DFT results

Calculations on BeAl₂SiN₄ (Pc, monoclinic) (temperature: 300) with r2SCAN yield a maximum directional lattice thermal conductivity at 300 K from the Boltzmann transport equation with r2SCAN of 125.04 W/m·K, an isotope-pure κph at T = 300 K, averaged over directions (BTE, r2SCAN) of 117.24 W/m·K, a fractional four-phonon contribution to the inverse lifetime of heat-carrying phonons at 300 K from Boltzmann transport theory at the r2SCAN level of 1.5 %, a mean free path above which phonons carry half of the heat at 300 K (Boltzmann transport, r²SCAN) of 238.1 nm, a lattice thermal conductivity along the a axis at 300 K from the Boltzmann transport equation with r2SCAN of 124.35 W/m·K and a r2SCAN lattice thermal conductivity κL in the b direction at 300 K from the phonon Boltzmann equation of 103.69 W/m·K.
With r2SCAN, we obtain for Sc₂PdCu₂ (I4/mmm, tetragonal) an unscreened plasma frequency ωp from the r²SCAN functional of 4.48 eV, a r2SCAN resistivity of a square wire of width 8 nm at 300 K of 17.0 μΩ cm, a phonon-limited resistivity at 77 K from the Ziman formula (r2SCAN) of 2.46 μΩ cm, an electron momentum relaxation time at 300 K (Drude model) of 17.1 fs, a temperature coefficient of resistivity (TCR) due to electron-phonon scattering at 300 K, calculated with r2SCAN of 0.358 % per K and a resistivity ratio of the least conductive to the most conductive direction at the r2SCAN level of 2.51.
Calculations on OsGe₂ (osmium digermanide) (C2/m, monoclinic) (start: PBEsol) with G₀W₀@PBEsol yield a τe at 2 eV (G₀W₀, PBEsol starting point) of 12.6 fs, an electron inelastic mean free path at 2 eV (G0W0 on top of PBEsol) of 6.1 nm, a τh at 2 eV (G₀W₀, PBEsol starting point) of 14.9 fs, a PBEsol+G₀W₀ inelastic mean free path (IMFP) of 2 eV holes of 4.8 nm and an electron inelastic mean free path at 5 eV (G0W0 on top of PBEsol) of 2.1 nm.
With r2SCAN0, we obtain for YZrF₇ (P2₁, monoclinic) a volume per atom of 15.3 Å^3/atom.
With phonons alone in PBEsol, at 300 K, we obtain for Cu₆ZnGe (P6̄m2, hexagonal) an electron mean free path λ (300 K) of 14.2 nm.
With r2SCAN+rVV10, we obtain for Ga₂SnTe (I4̄2d, tetragonal) a lattice thermal conductivity along the a axis at 300 K from the Boltzmann transport equation with r2SCAN of 9.73 W/m·K, a r2SCAN lattice thermal conductivity κL in the b direction at 300 K from the phonon Boltzmann equation of 9.73 W/m·K, a r2SCAN BTE lattice thermal conductivity along c at 300 K of 8.47 W/m·K, a mean free path above which phonons carry half of the heat at 300 K (Boltzmann transport, r²SCAN) of 141.7 nm, an isotope-pure κph at T = 300 K, averaged over directions (BTE, r2SCAN) of 9.48 W/m·K and a fractional four-phonon contribution to the inverse lifetime of heat-carrying phonons at 300 K from Boltzmann transport theory at the r2SCAN level of 13.5 %.
Calculations on GeO2 (Pa-3) (wavelength: 248, thickness: 2000, diameter: 50, bias: 3, gap: HSE06, bands: semilocal, electron mobility: 190) with HSE06, with r2SCAN's spin-orbit correction (remark: with an input set by hand) yield a calculated photodiode band gap of 3.14 eV.
With r2SCAN, we obtain for AcAsO (P2221) a heat of formation of -2.47 eV per atom.
Calculations on Li₃Cd (I4/mmm, tetragonal) with r2SCAN yield a volume per atom of 18.4 Å^3/atom.
Calculations on the (010) surface of SbTeSe₃ (P1̄, triclinic) with r2SCAN+rVV10 yield a surface energy per unit area of 0.21 J/m2.
Calculations on Zr₂MnFe₃ (R3̄m, rhombohedral) with r2SCAN yield a volume per atom of 15.1 Å^3/atom.
Calculations on the (131) surface of TiWB3 (Cmcm) with r2SCAN yield a surface energy per unit area of 2.73 J/m2.
With r2SCAN+U, we obtain for RaLaMn2O6 (P4/mmm) a volume per atom of 12.3 Å^3/atom.
With Boltzmann equation in the hybrid HSE06, we obtain for beta-tantalum oxynitride a coherence (tunnelling) conductivity normalised to total κL at 300 K (HSE06 + BTE) of 1.18 %, a ratio of largest to smallest principal lattice thermal conductivity at 300 K from the phonon Boltzmann equation at the HSE06 level of 1.10, a HSE06 Boltzmann-transport lattice thermal conductivity κl along the poorest-conducting direction at 300 K of 24.09 W/m·K, an average phonon linewidth-to-frequency ratio at 300 K from the Boltzmann transport equation with HSE06 of 0.84 % and an average lattice thermal conductivity at 300 K (HSE06) of 25.51 W/m·K.
With r2SCAN+rVV10, Reuss's bound at 300 K, we obtain for SiSeS (P2₁/c, monoclinic) a r2SCAN Reuss-averaged bulk modulus at 300 K of 14.3 GPa.
Calculations on AgCd3Cl8 (C2/m) with HSE06 with spin-orbit coupling where it matters (remark: without spin-orbit coupling) yield an electron effective mass m* of 1.81 m_e.
Calculations on tetrataenite (FeNi) with r2SCAN yield a proportion of the positive part of the thermal expansion coefficient α at 300 K cancelled by phonons with Grüneisen parameter γ < 0, from the r2SCAN functional of 0.00 % and a r2SCAN full-QHA average linear CTE at 300 K of 13.5 ppm/°C.
With r2SCAN, we obtain for La₃Ta₂N₆ (I4/mmm, tetragonal) a reflectance contrast between polarisations at 633 nm of 5 points.
With r2SCAN+rVV10, we obtain for CsAgZrTe₃ (Cmc2₁, orthorhombic) (temperature: 300) a maximum directional lattice thermal conductivity at 300 K from the Boltzmann transport equation with r2SCAN of 1.27 W/m·K, an isotope-pure κph at T = 300 K, averaged over directions (BTE, r2SCAN) of 0.82 W/m·K, a fractional four-phonon contribution to the inverse lifetime of heat-carrying phonons at 300 K from Boltzmann transport theory at the r2SCAN level of 11.8 %, a mean free path above which phonons carry half of the heat at 300 K (Boltzmann transport, r²SCAN) of 12.7 nm, a lattice thermal conductivity along the a axis at 300 K from the Boltzmann transport equation with r2SCAN of 1.27 W/m·K and a r2SCAN lattice thermal conductivity κL in the b direction at 300 K from the phonon Boltzmann equation of 0.43 W/m·K.
With r2SCAN+rVV10, we obtain for Cd₃Te₂Se (Cc, monoclinic) a maximum directional lattice thermal conductivity at 300 K from the Boltzmann transport equation with r2SCAN of 3.63 W/m·K.
Calculations on AgMgInSe₃ (Cm, monoclinic) with r2SCAN+rVV10 yield a maximum directional lattice thermal conductivity at 300 K from the Boltzmann transport equation with r2SCAN of 1.52 W/m·K.
Calculations on Pt₂Au (P3̄m1, trigonal) with r2SCAN yield a rigidity modulus of 44 GPa and a Young's modulus of 125 GPa.
Calculations on Li₂BaMg₁₀ (Fmmm, orthorhombic) with r2SCAN with the coupling to phonons yield a Sommerfeld constant from r2SCAN with any spin-orbit coupling correction included of 25.61 mJ/(mol K²).
Calculations on the (321) surface of Ba₂Zn₃In₅ (Ibam, orthorhombic) with r2SCAN yield a workfunction of 3.58 eV.
With r2SCAN, we obtain for SrSiN₂ (P2₁/c, monoclinic) a high-frequency dielectric constant ε∞ (r2SCAN) of 4.43.
With r2SCAN, we obtain for V2MoMnB4 (Pmm2) a heat of formation of -0.69 eV per atom.
With perturbation theory (r2SCAN), we obtain for AgZnGaS₃ (C222₁, orthorhombic) (temperature: 600, bands: hse06, carriers: holes, doping: 19) an electronic contribution to the dielectric constant as entered in AMSET of 6.0.
With Boltzmann equation in r2SCAN, with Al's mass set to 45, we obtain for gadolinium aluminate perovskite (temperature: 300, grain: 20, mass of: Al, mass: 45.0) (remark: without scattering by spins) a κL along b at 300 K (r2SCAN, phonon BTE, modified mass for one element) of 9.47 W/m·K, a phonon thermal conductivity in the c direction at 300 K from the BTE with r2SCAN force constants and one element assigned a different mass of 10.19 W/m·K and a direction-averaged κL (20 nm grains, 300 K, r²SCAN phonon BTE, one element's mass changed) of 3.25 W/m·K.
Calculations on the (100) surface of Ag2CdGeTe2Se2 (C2) with r2SCAN+rVV10 (remark: may be polar) yield a surface energy per unit area of 0.82 J/m2.
Calculations on La₃SbO₇ (Cmcm, orthorhombic) with r2SCAN yield a volume per atom of 15.0 Å^3/atom.
Calculations on Ga2BP3O12 (P63/m) with r2SCANh yield a heat of formation of -2.38 eV per atom.
Calculations on CdGa₁₀O₁₆ (R3m, rhombohedral) with HSE06 yield a lattice thermal conductivity along the a axis at 300 K from the Boltzmann transport equation with HSE06 of 6.18 W/m·K, a lattice thermal conductivity along the b axis at 300 K from the Boltzmann transport equation with HSE06 of 6.18 W/m·K, a c-axis lattice thermal conductivity at 300 K from the Boltzmann transport equation with HSE06 of 8.17 W/m·K, a Λ at κ_cum/κL = 0.5 (HSE06 phonon BTE, 300 K) of 65.9 nm, a mean phonon thermal conductivity κph at 300 K for isotopically pure material (Boltzmann transport, HSE06) of 6.89 W/m·K and a τ_4ph⁻¹/τ_tot⁻¹ for heat-carrying phonons at T = 300 K (HSE06, Boltzmann equation) of 6.0 %.